Computed values

1. orthorhombic Al2In2N2PAs (Pmm2): r²SCAN+rVV10 (remark: doubtful: it includes the strain energy of another functional's geometry) enthalpy of mixing ΔH_mix from the Pmm2 end members In4N2PAs and Al4N2PAs 14.27 meV per atom